Simulation summary

ScGaAlN3 (scandium gallium aluminum nitride) (space group No. 44) by r²SCAN -> ΔHf -1.22 eV per atom
ScNbO4 (space group Pnc2) by RPA@r²SCAN -> ΔHf -3.28 eV per atom
NiGaP (nickel gallium phosphide) (space group No. 216) by r²SCAN-L -> ΔHf -0.27 eV per atom
CoPd5 intermetallic (space group No. 189) by HSE -> ΔHf -0.14 eV per atom
Ba5TeSe4 (space group No. 71) by MACE-MPA-0 (machine-learned potential) -> ΔHf -1.99 eV per atom
bismuth copper oxytelluride (BiCuOTe) (space group No. 129) by GGA-PBEsol -> ΔHf -0.60 eV per atom
Hf3TiN4 (hafnium titanium nitride) (space group No. 123) by SCAN -> ΔHf -1.96 eV per atom
Ba4Zn3HgAs4 (barium zinc mercury arsenide) (space group No. 1) by GGA-PBEsol -> ΔHf -0.78 eV per atom
KTlS2 (potassium thallium sulfide) (space group No. 187) by RPA@r²SCAN -> ΔHf -0.77 eV per atom
Mg3CdAt8 (space group No. 121) by r²SCAN+D3(BJ) -> ΔHf -1.08 eV per atom
ScIrNiIn intermetallic (space group No. 216) by r²SCAN -> ΔHf -0.59 eV per atom
VIr5 intermetallic (space group No. 65) by r²SCAN -> ΔHf -0.35 eV per atom
La2OTeS (space group No. 46) by MACE-MPA-0 (machine-learned potential) -> ΔHf -2.48 eV per atom
Co2FeSn intermetallic (space group No. 123) by GGA-PBEsol -> ΔHf 0.04 eV per atom
Nb2MoRu (space group Fm-3m) by PET-OMAD-S (machine-learned potential) -> ΔHf -0.23 eV per atom
BaRu2Sb2 (barium ruthenium antimonide) (space group No. 139) by GGA-PBEsol -> ΔHf -0.42 eV per atom
Sn2Sb3As3 (space group Fmm2) by PET-MAD-S 1.6 (machine-learned potential) -> ΔHf 0.00 eV per atom
BiInSb2Te6 (space group No. 44) by rSCAN (remark: doubtful: it includes the strain energy of another functional's geometry) -> ΔHf -0.09 eV per atom
HfZr2PtS8 (hafnium zirconium platinum sulfide) (space group No. 12) by HSE -> ΔHf -1.35 eV per atom
Na2InYI6 (sodium indium yttrium iodide) (space group No. 146) by HSE -> ΔHf -1.39 eV per atom
AgAu2PS4 (space group No. 121) by PET-OMat-S+D3(BJ) (machine-learned potential) -> ΔHf -0.09 eV per atom
Al3N2P (space group P31m) by GGA-PBEsol -> ΔHf -0.94 eV per atom
LaYRhNi intermetallic (space group No. 38) by HSE (remark: doubtful: it includes the strain energy of another functional's geometry) -> ΔHf -0.64 eV per atom
Sr2HfSe4 (space group I4/mmm) by r²SCAN -> ΔHf -1.88 eV per atom
MgYZn4 intermetallic (space group No. 191) by AM05 -> ΔHf -0.29 eV per atom
Na2YScSe2S2 (space group P2/m) by r²SCAN+D3(BJ) (remark: doubtful: it includes the strain energy of another functional's geometry) -> ΔHf -2.05 eV per atom
TaAu intermetallic (space group No. 129) by r²SCAN -> ΔHf -0.11 eV per atom
Cd3BeS2Te2 (space group No. 160) by r²SCAN -> ΔHf -0.66 eV per atom
SnPb3S3Se (space group No. 160) by GGA-PBEsol -> ΔHf -0.53 eV per atom
BaSrBiTaO6 (space group Cm) by MACE-MPA-0 (machine-learned potential) -> ΔHf -2.69 eV per atom
Nb2Pd3 intermetallic (space group No. 71) by MACE-MPA-0 (machine-learned potential) -> ΔHf -0.36 eV per atom
TlCdFI2 (space group No. 11) by rVV10 -> ΔHf -1.30 eV per atom